Simulation summary

formula  case  theory  remark  result
amorphous SiO2 of ordinary density, built by bond switching  reaction Si-O + NH3 → Si-NH2 + H-O of one molecule with one Si-O bond, at one 1.63 Å bond picked for a low transition state, with the attacked Si bonded to 4 O, and the leaving O to 2 Si at an angle of 131° to the bond  PBE0-D3(BJ) on r²SCAN+rVV10 geometries  the same calculation in r2SCAN+rVV10 missed its lab check on reaction energies; the glass is a bond-switching model  reaction energy ΔE referenced to the isolated molecule and the bare glass, negative if favorable -0.08 eV
clean Mo(110)  reaction Ru(tmm)(CO)3 → Ru(tmm)(CO)3* (between the inhibitors; Ru(tmm)(CO)3 = tricarbonyl(trimethylenemethane)ruthenium) at a full inhibitor layer of ethanol (bound by EtOH → C2H5O* + ½ H2; 5.9 per nm²), 1.54 nm² periodic slab model  r²SCAN+rVV10  not checked against measurements; the inhibitors move aside, over an unknown barrier  energy of the adsorbed products relative to the separated reactants -2.96 eV
Al(N(CH3)2)2* + Ta(CH3)3Cl2* → Al(N(CH3)2)2Cl* + Ta(CH3)3Cl* on the Al-terminated Al3Ta(110) surface  -  rev-vdW-DF2  this method puts whole depositions too far uphill; an adsorbed state has a lower form, perhaps behind a barrier  ΔE_rxn (species adsorbed separately) -2.46 eV
reaction Ir(C2H4)* → Ir* + C2H4* on Ir(111) precovered with 3.9 CO per nm²  periodic surface cell of 1.03 square nanometres  optB88-vdW//rev-vdW-DF2  this method puts whole depositions too far uphill  ΔE_rxn (species adsorbed separately) 1.08 eV
CH3CHCH_ad → CH3CCH_ad + H_ad on Al-terminated γ-TiAl (110)  -  optB88-vdW//rev-vdW-DF2  not checked against measurements  ΔE_rxn (species adsorbed separately) -0.62 eV
the reaction RuO3(OH)* → RuO4* + H* on Ru/Si-terminated CsCl-type RuSi(110)  -  optB88-vdW//rev-vdW-DF2  this method puts whole depositions too far uphill  ΔE_rxn (species adsorbed separately) 0.45 eV
clean m-HfO2(-111)  ligand transfer O* + BF3 → O-BF2* + F*, which hands F to a top Hf atom (originally bonded to 6 O), in-plane supercell area: 1.31 nm2  ωB97M-V//r²SCAN+rVV10  not checked against measurements; the ligand ends on another atom  minimum ΔE_rxn over the sites sampled (separated reactants → product) -2.42 eV
a-Si3N4 surface bearing 4.3 NH2 groups and 4.3 NH groups per nm²  reaction N-H* + Ru(EtCp)2 → N-Ru(EtCp)* + EtCpH (Ru(EtCp)2 = bis(ethylcyclopentadienyl)ruthenium) at a full inhibitor layer of methanesulfonic acid (bound by MeSO3H + NH2* → CH3SO3* + NH3; 3.4 per nm²), less one molecule per cell,, 1.16 nm² periodic slab model  ωB97M-V//r²SCAN+rVV10  not checked against measurements; its edge-sharing tetrahedra may be unusually reactive; one patch of a glass that a learned potential made; the slab has a lower form  energy of the adsorbed products relative to the separated reactants 1.23 eV
the reaction ScI3* + H* → ScI2* + HI* on Al/Sc-terminated Al3Sc(111)  -  rev-vdW-DF2  this method puts whole depositions too far uphill  ΔE_rxn (species adsorbed separately) 2.47 eV
amorphous Ta2O5  reaction Ta-O + NH3 → Ta-NH2 + H-O of one molecule with one Ta-O bond, at one 2.04 Å bond picked for a low transition state, with the attacked Ta bonded to 6 O, and the leaving O to 2 Ta at an angle of 159° to the bond  PBE0-D3(BJ) on r²SCAN+rVV10 geometries  the same calculation in r2SCAN+rVV10 missed its lab check on reaction energies; a learned potential made the glass; other bonds change too; the search is unsure in glasses with a metal; the attacked bond doesn't fully break; includes a lasting rearrangement of the glass  reaction energy ΔE referenced to the isolated molecule and the bare glass, negative if favorable -0.20 eV
Ta(HBr)(NH2)* dissociation into Ta(NH2)* + HBr* on the nitrogen-terminated (10-11) surface of ε-TaN  -  optB88-vdW//rev-vdW-DF2  this method puts whole depositions too far uphill  ΔE_rxn (species adsorbed separately) -0.14 eV
Si(111) whose top-layer Si atoms each carry one H  etch step (*Si)3SiCl + HCl(g) → (*Si)2SiCl2 + *SiH (HCl breaking the Si-Si back bond), in-plane supercell area: 1.15 nm2  RPBE//r²SCAN+rVV10  not checked against measurements; other bonds change too  product energy with respect to the separated reactants 0.86 eV
reaction Ru(dmbd)(CO)2* → Ru(dmbd)(CO)* + CO* on Ru(10-15)  dmbd: 2,3-dimethylbutadiene  r²SCAN+rVV10//rev-vdW-DF2  this method puts whole depositions too far uphill; a bond is so stretched that an adsorbate may be little more than its pieces  ΔE_rxn (species adsorbed separately) -0.16 eV
splitting of CH3CCHCCH* into CH3CCH* and CHC* on the NiSi2(111) surface with silicon as the outermost layer  -  rev-vdW-DF2  not checked against measurements  ΔE_rxn (species adsorbed separately) 1.34 eV
surface reaction CH2CCHCH_ads → CHCHCCH_ads + H_ads on single-crystal Rh(111)  -  RPBE//rev-vdW-DF2  not checked against measurements  ΔE_rxn (species adsorbed separately) 0.00 eV
loss of one F atom from adsorbed SiF3CH3 to the surface, forming SiF2CH3* and F*, on Si-terminated TaSi2(10-12)  -  r²SCAN+rVV10//rev-vdW-DF2  not checked against measurements  ΔE_rxn (species adsorbed separately) 0.04 eV